{"compound": "gaseous Ti(SiH3)(NMe2)3", "system": "name: tris(dimethylamido)(silyl)titanium", "method": "ωB97X-D3(BJ)", "Ti–Si separation [Å]": 2.576, "distance from the titanium centre to a ligand nitrogen atom [Å]": 1.873, "N–Ti–N valence angle [degrees]": 114, "smallest nitrogen–titanium–silicon angle [degrees]": 104, "widest N–Ti–Si angle [degrees]": 105}